First-principles data

r2SCAN shifted to the HSE06 gap gives ZnTaO3 in P-1, no. 2 a static index of refraction (electronic only) of 2.26, an electronic contribution to the dielectric constant of 5.11, a refractive index at 589 nm of 2.40, an optical anisotropy Δn in the long-wavelength limit of 0.286, a birefringence value (Δn) at λ = 589 nm of 0.400 and an Abbe value of 9.2.